DFT results

tetragonal Mg5Au4Ga4 (No. 87) by r²SCAN => interband imaginary permittivity ε″ at 0.5 eV 150, interband imaginary permittivity ε″ at 0.75 eV 86, interband imaginary permittivity ε″ at 1 eV 66, interband imaginary permittivity ε″ at 1.25 eV 42, interband imaginary permittivity ε″ at 1.5 eV 36, interband imaginary permittivity ε″ at 2 eV 22
rhombohedral MgAuAl4Ge2 (No. 166) by r²SCAN => average QTAIM atomic volume of Mg 7.1 Å³, average QTAIM atomic volume of Au 38.4 Å³, average QTAIM atomic volume of Al 8.2 Å³, average QTAIM atomic volume of Ge 37.6 Å³
Cs3RhCl6 (C2/m) by r²SCAN+rVV10 => E above hull 37 meV atom⁻¹, cohesive energy 3.40 eV per atom, crystallographic density Dx 3.62 g/cm³
tetragonal Hf2AuIn (No. 123) by r²SCAN => elastic stiffness constant C11 173 GPa, elastic stiffness constant C12 97.2 GPa, elastic stiffness constant C13 102 GPa, elastic stiffness constant C33 181 GPa, elastic stiffness constant C44 80.1 GPa, elastic stiffness constant C66 46.4 GPa